Relaxed structures from a DFT study of Pt on Ti's site in TiO2 (P42/mnm)

They can include metastable forms, forms that only their symmetry keeps from distorting, and reference structures, such as a clean host or a free molecule. Many lattices were held, and may come from another functional. Learned potentials proposed many of the starting structures, and made any amorphous part.

A supercell with the defect (96 O, 1 Pt and 47 Ti atoms, charge +2, net moment 2 μB), relaxed in HSE06:
144
Lattice="0 9.1924 8.8595 9.1924 0 -8.8595 0 9.1924 -8.8595" pbc="T T T"
O 7.797 7.816 -14.79
O 8.298 5.489 -13.286
O 8.309 10.074 -13.282
Ti 6.969 11.486 -13.303
O 7.786 7.791 -11.81
Ti 4.639 9.267 -11.808
O 6.008 10.596 -11.821
O 7.787 12.374 -11.821
Ti 9.127 9.164 -11.738
O 8.29 5.489 -10.342
Ti 6.916 6.857 -10.316
O 5.488 8.297 -10.337
O 3.71 10.093 -10.346
O 8.299 10.084 -10.327
Ti 6.918 11.542 -10.338
O 5.495 12.894 -10.335
O 8.295 14.68 -10.345
Pt 9.179 0.02 -8.86
O 7.777 3.194 -8.86
Ti 4.509 4.711 -8.86
O 5.986 6 -8.861
O 3.18 7.796 -8.863
O 7.785 7.779 -8.861
Ti 4.633 9.133 -8.858
O 1.408 10.565 -8.861
O 6.001 10.597 -8.859
O 3.175 12.361 -8.861
O 7.786 12.382 -8.864
O 7.823 16.981 -8.86
O 8.3 0.897 -7.41
Ti 6.744 2.393 -7.394
O 5.46 3.729 -7.386
O 3.684 5.506 -7.376
O 8.291 5.489 -7.379
Ti 2.23 6.845 -7.38
Ti 6.937 6.909 -7.401
O 0.885 8.308 -7.37
O 5.485 8.293 -7.385
O 3.705 10.088 -7.375
O 8.298 10.085 -7.394
Ti 6.82 11.445 -7.38
Ti 2.353 11.51 -7.387
O 5.491 12.892 -7.386
O 8.29 14.675 -7.377
Ti 6.926 16.086 -7.332
Ti 9.166 9.204 -5.984
O 6.014 1.399 -5.926
O 3.185 3.199 -5.902
O 7.791 3.175 -5.924
Ti 4.615 4.611 -5.862
Ti 9.161 4.637 -5.902
O 1.396 6.01 -5.903
O 5.987 6.002 -5.898
O 3.18 7.793 -5.897
O 7.788 7.793 -5.913
Ti 4.53 9.195 -5.905
O 1.376 10.587 -5.914
O 6.005 10.595 -5.902
O 3.194 12.378 -5.908
O 7.787 12.376 -5.896
Ti 4.606 13.721 -5.925
Ti 9.126 13.787 -5.902
O 6.01 15.193 -5.906
Ti 0.082 9.114 -5.767
O 0.894 3.697 -4.426
O 5.49 3.703 -4.437
O 3.705 5.484 -4.421
O 8.301 5.492 -4.437
Ti 2.365 6.862 -4.418
Ti 6.827 6.925 -4.449
O 0.905 8.281 -4.392
O 5.494 8.298 -4.427
O 3.7 10.085 -4.425
O 8.308 10.074 -4.438
Ti 2.198 11.487 -4.422
Ti 6.95 11.471 -4.418
O 0.894 12.89 -4.434
O 5.486 12.891 -4.425
O 3.706 14.677 -4.44
Ti 2.387 16.078 -4.431
Ti 6.807 16.091 -4.402
O 5.493 17.489 -4.434
O 3.197 3.186 -2.954
O 6.011 6.002 -2.957
O 3.187 12.393 -2.959
Ti 4.562 13.753 -2.997
O 1.399 15.204 -2.961
O 5.989 15.195 -2.96
O 3.18 16.984 -2.96
Ti 4.606 4.527 -2.935
Ti 0.018 4.649 -2.949
O 1.412 5.993 -2.947
O 3.198 7.778 -2.948
O 7.796 7.814 -2.938
Ti 4.606 9.246 -2.948
O 1.4 10.599 -2.949
O 6.015 10.592 -2.935
O 7.791 12.366 -2.939
Ti 0.042 13.865 -2.947
Ti 2.354 2.293 -1.492
O 0.894 3.699 -1.474
O 3.712 5.484 -1.476
Ti 2.331 6.903 -1.472
Ti 6.924 6.871 -1.526
O 0.894 8.297 -1.472
O 5.495 8.299 -1.472
O 3.702 10.095 -1.483
O 8.3 10.089 -1.452
Ti 2.325 11.47 -1.488
Ti 6.79 11.631 -1.465
O 0.897 12.899 -1.476
O 5.464 12.923 -1.475
O 3.686 14.699 -1.485
Ti 2.323 16.134 -1.462
O 0.887 17.502 -1.492
Ti 0.053 4.538 0.005
Ti 4.638 4.7 0
O 1.408 5.996 0.001
O 6.011 6.009 -0.004
O 3.195 7.783 -0.005
Ti 4.634 9.122 0.004
Ti 0.065 9.224 -0.002
O 1.406 10.595 -0.003
O 5.999 10.607 -0.002
O 3.193 12.399 -0.001
Ti 0.019 13.721 0.003
O 1.394 15.207 -0.001
O 0.893 3.695 1.47
O 3.712 5.484 1.474
Ti 2.278 6.849 1.485
O 0.895 8.299 1.47
O 5.494 8.295 1.468
O 3.703 10.094 1.478
Ti 2.352 11.52 1.474
O 0.894 12.895 1.472
O 1.411 5.992 2.943
O 3.198 7.78 2.947
O 1.398 10.597 2.95
Ti 4.562 9.229 2.956
O 0.907 8.283 4.392
O 3.703 10.088 4.423
Ti 2.22 11.501 4.399
Ti 0.085 9.12 5.765
O 1.378 10.587 5.915

A supercell with the defect (96 O, 1 Pt and 47 Ti atoms, charge +2), relaxed in HSE06:
144
Lattice="0 9.1924 8.8595 9.1924 0 -8.8595 0 9.1924 -8.8595" pbc="T T T"
O 7.817 7.798 -14.783
Ti 9.123 9.289 -14.624
Ti 6.94 6.833 -13.264
O 5.492 8.302 -13.283
O 8.285 10.103 -13.251
Ti 9.158 4.511 -11.809
O 7.793 7.787 -11.808
Ti 4.622 9.162 -11.811
O 5.994 10.606 -11.805
O 7.78 12.392 -11.806
Ti 9.185 9.146 -11.737
O 8.292 5.483 -10.334
Ti 6.838 6.881 -10.335
O 5.487 8.287 -10.341
O 3.701 10.089 -10.332
O 8.296 10.085 -10.331
Ti 6.867 11.485 -10.341
O 5.485 12.906 -10.335
O 8.299 14.689 -10.33
O 7.798 3.179 -8.859
Ti 9.161 4.658 -8.861
O 6 5.987 -8.86
O 3.193 7.779 -8.86
O 7.784 7.788 -8.861
Pt 0.023 9.184 -8.86
Ti 9.118 9.152 -8.86
Ti 4.559 9.266 -8.858
O 5.999 10.6 -8.863
O 7.783 12.389 -8.857
Ti 4.7 13.821 -8.859
Ti 9.134 13.851 -8.858
O 8.311 0.89 -7.367
Ti 6.957 2.341 -7.389
O 5.506 3.685 -7.374
O 3.732 5.462 -7.386
O 8.295 5.488 -7.385
Ti 2.447 6.791 -7.392
Ti 6.838 6.858 -7.388
O 0.901 8.302 -7.407
O 5.487 8.288 -7.38
O 3.702 10.089 -7.388
O 8.295 10.084 -7.388
Ti 2.31 11.545 -7.375
Ti 6.914 11.527 -7.382
O 5.485 12.906 -7.384
O 8.3 14.69 -7.389
Ti 6.88 16.119 -7.336
Ti 9.17 9.13 -5.98
O 6.012 1.4 -5.896
O 3.202 3.187 -5.898
O 7.794 3.181 -5.9
Ti 4.542 4.539 -5.864
O 1.401 6.015 -5.925
O 6.008 5.994 -5.9
O 3.177 7.792 -5.924
O 7.793 7.787 -5.909
Ti 4.631 9.155 -5.912
O 1.399 10.571 -5.917
O 5.993 10.605 -5.912
O 3.186 12.39 -5.903
O 7.78 12.391 -5.915
Ti 4.549 13.826 -5.925
O 6.002 15.204 -5.906
Ti 6.925 6.833 -4.455
O 8.283 10.101 -4.469
O 3.698 0.895 -4.426
Ti 6.858 2.366 -4.425
O 5.487 3.709 -4.42
O 3.699 5.486 -4.435
O 8.298 5.495 -4.424
Ti 2.226 6.901 -4.443
O 0.879 8.307 -4.422
O 5.488 8.297 -4.435
O 3.695 10.085 -4.433
Ti 2.329 11.417 -4.418
Ti 6.806 11.505 -4.438
O 0.894 12.897 -4.424
O 5.483 12.897 -4.439
O 3.703 14.683 -4.423
O 8.297 14.685 -4.434
Ti 9.122 9.29 -3.093
O 3.186 3.196 -2.956
O 1.404 6.01 -2.96
O 5.999 6.012 -2.954
O 3.184 7.788 -2.962
Ti 4.553 9.111 -2.953
O 1.405 10.592 -2.951
O 6.011 10.593 -2.959
O 3.201 12.38 -2.96
O 7.794 12.371 -2.961
Ti 4.559 13.75 -2.998
Ti 0.014 13.757 -2.953
O 6.007 15.184 -2.961
Ti 4.551 4.638 -2.936
O 7.816 7.799 -2.934
O 1.401 15.209 -2.935
O 3.176 16.986 -2.935
Ti 2.315 2.361 -1.483
O 0.899 3.71 -1.486
O 3.701 5.493 -1.475
Ti 2.268 6.835 -1.474
Ti 6.881 6.94 -1.52
O 0.889 8.296 -1.467
O 5.485 8.293 -1.484
O 3.702 10.083 -1.475
O 8.309 10.081 -1.492
Ti 6.861 11.44 -1.471
Ti 2.244 11.494 -1.471
O 0.899 12.893 -1.481
O 5.504 12.875 -1.486
O 3.731 14.654 -1.473
Ti 2.414 15.951 -1.463
O 0.9 17.494 -1.452
O 1.378 1.413 0.001
O 3.174 3.18 0
O 1.404 6.004 -0.003
O 6.011 6.013 0.001
O 3.191 7.787 0.002
O 7.789 7.823 -0.001
Ti 4.548 9.241 -0.002
O 1.404 10.602 0
O 6.013 10.59 -0.001
O 3.206 12.381 -0.001
Ti 4.648 13.639 0
O 1.415 15.193 0
O 0.904 3.715 1.486
O 3.705 5.498 1.475
Ti 2.366 6.937 1.483
O 0.891 8.298 1.467
O 5.49 8.297 1.485
O 3.705 10.088 1.475
Ti 2.242 11.465 1.469
O 0.899 12.893 1.481
O 1.406 10.592 2.95
Ti 0.085 4.617 2.955
O 1.404 6.009 2.964
O 3.184 7.789 2.96
Ti 4.675 9.214 2.954
Ti 0.029 13.746 2.952
Ti 2.267 6.945 4.449
O 0.882 8.312 4.423
Ti 2.321 11.413 4.422
O 0.891 12.89 4.423
O 1.398 10.572 5.916
